Formula	Space group	Theory	Static dielectric constant κ
copper tantalum oxide (CuTaO3)	C2/m, monoclinic	DFT (PBEsol)	13
FO3SeY	P21/m, monoclinic	DFT (PBEsol)	8